DFT results

formula & symmetry & case & method & volume [A^3/atom] \\
\hline
PtNiGa2 & P4/mmm & - & PET-OMat-S (machine-learned potential) & 13.9 \\
Ni3Si & Pm-3m & - & r2SCAN & 10.4 \\
CdCuZnTe3 & Imm2 & +1% uniaxial strain along [010] & PET-MAD-S 1.6 (machine-learned potential) & 29.4 \\
PbGe3Se4 & Pm & -1.5% isotropic strain within the (001) plane & LDA & 22.6 \\
Li2AgP & P63/mmc & at a pressure of 1.5 GPa & PBE & 15.3 \\
cubic Cs3Sb & - & -1% strain applied along the [110] axis & PET-OMat-S (machine-learned potential) & 51.0 \\
ordered Hf0.25Zr0.75Se2 & P-4m2 & - & LDA & 22.6 \\
Cu2In5 & I4/mmm & at a pressure of 2 GPa & PBE & 21.2 \\
ordered Ba1.5Sr0.5Bi & Immm & -0.75% isotropic strain within the (010) plane & PBE & 44.7 \\
Ba2BiTaS6 & Fm-3m & - & MACE-MPA-0 (machine-learned potential) & 27.6 \\
gamma-Ge3N4 & - & - & PBEsol & 10.0 \\
Li2TaNbO6 & Fm-3m & - & PBEsol & 12.1 \\